Calculated properties

Within rVV10, HfSe<sub>3</sub> (space group P2<sub>1</sub>/m) is found to have a shear modulus (Hill average) of 20.42 GPa, a Young's modulus (Hill average) of 51.55 GPa and a Poisson's ratio (Hill average) of 0.262.